- reaction Ru(EtCp)2* → Ru(EtCp)* + (EtCp)* on Ru/Si-terminated CsCl-type RuSi(110): RPBE//rev-vdW-DF2 (remark: this method puts whole depositions too far uphill) reaction energy (each species adsorbed separately) 0.08 eV
- wet-etch step in which aqueous H2PO4⁻ breaks the Si-O bond of the SiO2 cluster model SiF3-OSi(OH)3, extra explicit waters: 3, etchant: 1 M, mechanism: associative: PBE0-D3(BJ)/SMD//B3LYP-D4 (remark: this method missed its lab check) Gibbs energy barrier at 25 °C (largest rise from the reactants or any minimum reached first) 41.5 kJ/mol, log10 of the Eyring rate per bond in s⁻¹ (25 °C, 1 mol/L of etchant) 5.5
- amorphous H12Si108 (a-Si:H, 10 at.% H), one N2 molecule, at the diffusion bottleneck of one model cell, within a ring of 16 silicon atoms, centred 1.34 Å from the nearest atom of the undistorted glass, with a closest contact of 2.07 Å between N and H: r2SCAN on r2SCAN+rVV10 geometries (remark: not checked against measurements; a learned potential made the glass; for the intact gas, which may also react with the glass) barrier to permeation (highest point of the easiest path through the glass, relative to the free gas) 2.00 eV, barrier to diffusion (highest point of the easiest path through the glass, relative to the lowest site) 1.58 eV
- a-InGaZnO (In:Ga:Zn = 2:1:1), O atom (bonded to 3 In; 3.68 Å from the defect) at an O vacancy holding two H (charge +2; as one H on metal and a hydroxyl; the missing O was bonded to 3 In and 1 Zn; nearest metals Zn at 1.8 Å, In at 2.1 Å, In at 2.4 Å, In at 2.4 Å and Ga at 3.8 Å): HSE06 on r2SCAN geometries (remark: such values missed their lab check; a learned potential made the glass) quadrupole coupling C_Q of ¹⁷O 3.60 MHz
- gas-phase reaction SiCl3(NEtMe) → SiCl3(NHMe) + C2H4: r2SCAN-D4//PBE0-D3(BJ) (remark: not checked against measurements) activation enthalpy at 298 K (one step) 278.6 kJ/mol
- ZrO2:Sc (Pca2₁, 6.25% cation-site substitution, 1.56% of O sites vacant for charge balance), stress-free, single Zr30Sc2O63 special quasirandom structure, collective polarization reversal through the nonpolar tetragonal intermediate: LDA (remark: not checked against measurements) switching barrier 25.2 meV per formula unit, energy of the reversed state relative to the start, with the dopants left in place 3.9 meV per formula unit, spontaneous polarization (half the charge switched along c) 52.0 μC/cm²
- interstitial C at the Σ7 (321)[-111] symmetric tilt grain boundary in CsCl-type NiAl, areal solute density 1/0.92 nm⁻²: RPBE (remark: not checked against measurements) segregation energy from an interstitial site in bulk NiAl (negative if bound) (most stable site) -1.46 eV
- elementary step SiHI2* + * → SiHI* + I* on Mo(321): harmonic transition-state theory on RPBE//rev-vdW-DF2 (remark: no saddle, as the path falls straight to the products; a reactant or product has no intact minimum; further bonds break past the saddle) log10 of the backward rate constant in s⁻¹ (300 °C, per site at unit coverages) 9.6